Computed values

Co3Cu3NiZn (P-6m2) by RPBE (remark: doubtful: it includes the strain energy of another functional's geometry) => E_form 0.12 eV per atom
AlAu4Ga3O8 (P-3m1) by MACE-MPA-0 (machine-learned potential) => isotropic shear modulus μ (Hill approximation) 53.54 GPa, Young's modulus (Voigt–Reuss–Hill average) 142.6 GPa, C11 202.4 GPa, C12 88.45 GPa, C13 88.70 GPa, C33 376.7 GPa
AuF3Li2 (I4/mmm) by PET-MAD-S 1.6 (machine-learned potential) (remark: doubtful: it relaxed to a cell whose proportions differ from the given one's by over 8%) => E_form -2.05 eV per atom
ordered WSe0.25Te1.75 (P3m1) by DFT-LDA => E_form -0.05 eV per atom
CdGa2S4 (Fd-3m), +2.4% strain along the [001] axis, no transverse cell relaxation by r2SCAN meta-GGA => computed smallest valence-to-conduction band gap at the same k-point 1.946 eV; vs lab value: unstrained CdGa2S4 (I-4): smallest direct gap = 3.44 eV (optical absorption)
B6N5P (R32), at p = 4 GPa by rev-vdW-DF2 => a 4.554 Å, unit cell dimension c 18.84 Å, mass per unit volume 2.442 g/cm3, mean nearest-neighbour distance 1.495 Å, shortest B–X distance (X in the first shell) 1.419 Å, distance from B to its farthest first-shell neighbor 1.520 Å
ordered ZnSe0.25Te0.75 (R3m) by Stillinger-Weber (force field) => lowest Γ-point phonon frequency excluding acoustic modes (imaginary reported as negative) 44.68 1/cm
BaCaTi2O6 (P4/mmm) by PET-MAD-S 1.6 (machine-learned potential) => volume per atom 12.1 Å3/atom
SnGe2O6 (C222) by HSE06 hybrid DFT => computed smallest valence-to-conduction band gap at the same k-point 4.451 eV
quartz (O2Si) (P3221), ε_biax = +2.4% in the (10-10) plane, all other strains zero by vdW-DF-cx => E_strain 5.349 meV per atom, ⟨σ_∥⟩ (tension positive) 2.811 GPa
I6PbTi (R3) by DFT-LDA => computed smallest valence-to-conduction band gap at the same k-point 0.821 eV
LaScAl2O6 (Imm2), +4.5% biaxial strain in the (010) plane by HSE06 hybrid DFT => computed E_gap 5.26 eV